Calculated properties

At the r2SCAN level, In4P3As (P3m1) (uniaxially strained by +2.4% along [0001], zero transverse strain) shows a min. optical phonon freq. at Γ (imag. as negative) of 41.70 1/cm. At the PBEsol level, In5AsSb4 (I-4) shows a min. optical phonon freq. at Γ (imag. as negative) of 47.26 1/cm. According to PET-OMat-S (machine-learned potential), AgCa2Br5 (C2/c) has a min. optical phonon freq. at Γ (imag. as negative) of -40.74 1/cm. According to PET-OMAD-S (machine-learned potential), Ni2B (I4/mcm) (uniaxially strained by +1.2% along [001]) has a min. optical phonon freq. at Γ (imag. as negative) of 141.7 1/cm. According to HSE06, LiAgGa2S4 (I-42m) (under biaxial strain of +2.4% in the (001) plane, other dimensions fixed) has a min. optical phonon freq. at Γ (imag. as negative) of 62.47 1/cm. At the PBEsol level, CuIn4AlS8 (P-42m) shows a min. optical phonon freq. at Γ (imag. as negative) of 49.55 1/cm. At the HSE06 level, CrP (I4_1md) shows a min. optical phonon freq. at Γ (imag. as negative) of 166.4 1/cm. According to HSE03, Heusler FeCo2Ga (under biaxial strain of +2.4% in the (001) plane, other dimensions fixed) has a min. optical phonon freq. at Γ (imag. as negative) of 190.9 1/cm. According to PBEsol, γ-KNO3 ((10-10) biaxial strain, ε = +0.5%) has a min. optical phonon freq. at Γ (imag. as negative) of 91.24 1/cm. At the AM05 level, Cs2MgH4 (I4/mmm) (uniaxially strained by +1.6% along [100]) shows a min. optical phonon freq. at Γ (imag. as negative) of 59.60 1/cm. At the HSE06 level, TaNi (P2_1/m) shows a min. optical phonon freq. at Γ (imag. as negative) of 63.31 1/cm. At the PBEsol level, Zn2HfTiO6 (R3) shows a min. optical phonon freq. at Γ (imag. as negative) of 98.66 1/cm, a direction-averaged optical dielectric constant of 5.598, a direction-averaged n(0) of 2.366 and a double refraction (n_e − n_o) of -0.060. According to PET-OMat-S (machine-learned potential), Ag7Al (Fm-3m) has a min. optical phonon freq. at Γ (imag. as negative) of 37.03 1/cm. According to SevenNet-l3i5 (machine-learned potential), NbPt4 (I4/m) has a min. optical phonon freq. at Γ (imag. as negative) of 80.89 1/cm. At the r2SCAN level, RbLaIn2Cl6 (R3) (+1.6% biaxial strain in the (10-10) plane, other dimensions held) shows a min. optical phonon freq. at Γ (imag. as negative) of 30.05 1/cm, a direction-averaged optical dielectric constant of 2.988 and a direction-averaged n(0) of 1.729. At the HISS level, CaZnGa2Al (I-4m2) ((001) biaxial strain, ε = +1.5%) shows a min. optical phonon freq. at Γ (imag. as negative) of 88.64 1/cm. According to PET-OMAD-S (machine-learned potential), Y2S2Se (Immm) has a min. optical phonon freq. at Γ (imag. as negative) of 56.76 1/cm. According to HSE06, YScGe2O7 (C2) has a min. optical phonon freq. at Γ (imag. as negative) of 98.54 1/cm. According to HSE06, AgIn2SnBi (P3m1) has a min. optical phonon freq. at Γ (imag. as negative) of 54.66 1/cm. According to HSE06, ilmenite-type ZnSiO3 (uniaxially strained by -0.75% along [1-100]) has a min. optical phonon freq. at Γ (imag. as negative) of 145.5 1/cm. According to PET-MAD-S 1.6 (machine-learned potential), LaAlGa2 (P-3m1) has a min. optical phonon freq. at Γ (imag. as negative) of 14.23 1/cm. At the r²SCAN+D3(BJ) level, SrThBr6 (C2/m) (keeping the CaThBr6 lattice) shows a min. optical phonon freq. at Γ (imag. as negative) of 21.39 1/cm. At the HSE06 level, Zr2WIn (P4/mmm) shows a min. optical phonon freq. at Γ (imag. as negative) of 117.2 1/cm. According to r2SCAN, Na2NiZnO4 (P2/m) (uniaxially strained by +1.2% along [100]) has a min. optical phonon freq. at Γ (imag. as negative) of 128.6 1/cm.